KLiMoO4 (#82) by BEEF-vdW (remark: without LO-TO splitting) → maximum zone-center phonon frequency (no LO-TO splitting) 875 cm⁻¹
AlAs2GaIn2Sb2 (#6), -3% (001) biaxial strain by PET-OMAD-S (machine-learned potential) (remark: without LO-TO splitting) → maximum zone-center phonon frequency (no LO-TO splitting) 336 cm⁻¹
Ge2LaOs2Si4Y (#38) by hybrid DFT (HSE06) (remark: without LO-TO splitting) → maximum zone-center phonon frequency (no LO-TO splitting) 465 cm⁻¹
GeH3Cl (monochlorogermane) (#36), P = 4.5 GPa by rVV10 (remark: without LO-TO splitting) → maximum zone-center phonon frequency (no LO-TO splitting) 2209 cm⁻¹
Si2Ta3Ti (#42) by DFT (PBEsol) (remark: without LO-TO splitting) → maximum zone-center phonon frequency (no LO-TO splitting) 444 cm⁻¹
Mg2Zn3O5 (I4/mmm), +1% biaxial strain in the (001) plane by DFT (PBEsol) (remark: without LO-TO splitting) → maximum zone-center phonon frequency (no LO-TO splitting) 595 cm⁻¹
CaI6MgV (#149), +2% (0001) biaxial strain by MACE-MPA-0+D3(BJ) (machine-learned potential) (remark: without LO-TO splitting) → maximum zone-center phonon frequency (no LO-TO splitting) 226 cm⁻¹
NiRhScZn (#216) by HISS (remark: without LO-TO splitting) → maximum zone-center phonon frequency (no LO-TO splitting) 261 cm⁻¹
Ge4Ni2Pd (#166), +4.5% biaxial (0001) strain at constant perpendicular cell length by DFT (r2SCAN) (remark: without LO-TO splitting) → maximum zone-center phonon frequency (no LO-TO splitting) 240 cm⁻¹
O8TaTi2Y (#119) by DFT (PBEsol) (remark: without LO-TO splitting) → maximum zone-center phonon frequency (no LO-TO splitting) 889 cm⁻¹
As2In5P3 (#44) by DFT (r2SCAN) (remark: without LO-TO splitting) → maximum zone-center phonon frequency (no LO-TO splitting) 332 cm⁻¹
NbO4Ru (#65) by CHGNet 0.3.0 (machine-learned potential) (remark: without LO-TO splitting) → maximum zone-center phonon frequency (no LO-TO splitting) 557 cm⁻¹